First-principles data

La2Fe2Ga2C (space group C2/m, monoclinic) by r²SCAN => net magnetic moment μ 0.00 μB per atom
Ba2CrAmO6 (space group Fm-3m, cubic) by r2SCAN+U => electron DOS effective mass 6.8 mₑ, effective density of states at the conduction band edge at 300 K 4.4e+20 cm⁻³, energy separation to the next conduction band of the same spin 0.06 eV, absolute energy difference between the majority- and minority-spin conduction band edges 1.55 eV, hole effective mass 2.6 mₑ, density-of-states mass m_d* for holes 7.2 mₑ
Ca2AuZn3 (space group Fmmm, orthorhombic) by r²SCAN => computed energy band gap 0.00 eV
C10H13N2O7Re (space group P-1) by r2SCAN+rVV10 => principal component of the electric field gradient at the rhenium site 9.76 ×10²¹ V/m², electric field gradient asymmetry η at the rhenium nucleus 0.50, unsigned quadrupole coupling constant (QCC) of Re 458 MHz, highest NQR transition frequency for Re 131 MHz
LaYAg (space group Cmcm, orthorhombic) by r²SCAN => formation energy per atom -0.16 eV/atom
CH3I (space group Pnma, orthorhombic) by r2SCAN+rVV10 => V/N 15.0 A^3/atom
SrCoRuO5 (space group C2/c) by r2SCAN+U shifted to the HSE06 gap => n(589 nm) at 33° from c 2.86, refractive index at 589 nm for light polarized along b 3.01, real part of the refractive index at 589 nm with the electric field 55° off the a axis 3.10
C16H24N6O10 (space group P-1, triclinic) by r2SCAN+rVV10 => formation energy per atom -0.39 eV/atom
NaSrMnBr5 (space group C2/c, monoclinic) by r2SCAN+U+rVV10 => energy offset ΔE to the next same-spin valence band 0.00 eV
Y6CuZn5 (space group Cmmm) by r²SCAN => C_abs/V of a small sphere in water (400–700 nm) 17 μm²/μm³, C_abs/V of a small sphere in water (700–1350 nm) 7.7 μm²/μm³
LaIn5Al (space group P4/mmm) by r²SCAN => density of states at the Fermi level 0.44 per eV per atom
CaMg14Hf (space group P-6m2) by r²SCAN => 5d-projected electron count per Hf site in the occupied bands 4.0, Hf 5d-band center vs. E_F (occupied states) -1.15 eV